Calculated properties

formula; space group; system; theory; remark; maximum stable charge state, q_max [e]
HfZrO4; P21; Cu on Hf's site, an ordered alloy; DD-RSH-CAM; "a further charge may be stable; the carriers may be the host's own; a charge may not be stable; this method missed its lab check"; 3